With r2SCAN+rVV10, we obtain for a (11$\bar{1}$)-oriented monoclinic Ba$_2$PdH$_4$ surface (space group P2$_1$/m, no. 11) a surface energy of 0.57 J m-2.
With DFT-HSE06, we obtain for triclinic LiMn$_{11}$Ge$_{11}$O$_{32}$(SO$_4$) (space group P1, no. 1) a calculated band gap of 2.04 eV.
With DFT-r2SCAN, we obtain for rhombohedral HfV$_3$WOs (space group R3m, no. 160) a cell volume per atom of 15.2 A^3/atom.
With DFT-HSE06, we obtain for Cd4PoTe3 (space group I-42m) a calculated band gap of 1.20 eV.